Computed values

Compound, Space group, Case, Method, Remark, ΔE_sub [eV]
SnGeTiSiO8, Imm2, "P substituting for O (next to 1 Ge, 1 Si and 1 Ti), 1 in 24", MACE-MPA-0 (machine-learned potential), -, 6.89
ordered Ge₀.₂₅Si₀.₇₅, P-6m2, "B incorporated on the Si sublattice (next to 1 Ge and 3 Si), 1 in every 24 substituted", PET-OMat-S (machine-learned potential), -, 0.79
SrPd₃O₄, Pm-3n, "F incorporated on the O sublattice, 1 in every 16 substituted", GGA-PBEsol, -, -0.09
δ-Al₃Ni₂, -, "Zn incorporated on the Al sublattice (11-fold site), 1 in every 18 substituted", PET-OMat-S (machine-learned potential), -, 0.77
NaH, Fm-3m, "Sn substituting for Na, 1 in 16", PET-OMat-S (machine-learned potential), -, 2.78
LaRhSi₃, I4mm, "Sb incorporated on the Si sublattice (5-fold site), 1 in every 15 substituted", LDA, doubtful: it includes the strain energy of another functional's geometry, 0.63
CuAl2-type Ta₂Ni, -, "Co incorporated on the Ni sublattice, 1 in every 8 substituted", r²SCAN, -, 0.17
TiNbCo4, F-43m, "Ta substituting for Nb, 1 in 4", GGA-PBE, -, -0.17
ordered Ga₀.₇₅Al₀.₂₅N, P3m1, "C incorporated on the N sublattice (site 3 of 4), 1 in every 16 substituted", SevenNet-0 (machine-learned potential), -, 2.94
Sn₃Ge₂Si, P3m1, "Sb incorporated on the Si sublattice, 1 in every 4 substituted", PET-OMat-S (machine-learned potential), -, 0.02
Ta2NbN3, R32, "V substituting for Ta, 1 in 8", LDA, -, 0.29
half-Heusler YNiBi, -, "Pb incorporated on the Bi sublattice, 1 in every 8 substituted", vdW-DF-cx, doubtful: it includes the strain energy of another functional's geometry, 0.73
rock-salt indium monotelluride, -, "Se incorporated on the Te sublattice, 1 in every 16 substituted", GGA-PBE, -, -0.18
Au₂P₃, C2/m, "C incorporated on the P sublattice (3-fold site), 1 in every 18 substituted", GGA-PBEsol, -, 1.69
romarchite (tin monoxide), -, "Al incorporated on the Sn sublattice, biaxial ε_∥ = -0.75% on (001), doping level 1/16", MACE-MPA-0 (machine-learned potential), doubtful: it includes the strain energy of another functional's geometry, -1.46
TaVC₂, R-3m, "W incorporated on the Ta sublattice, 1 in every 7 substituted", MACE-MPA-0 (machine-learned potential), -, 1.48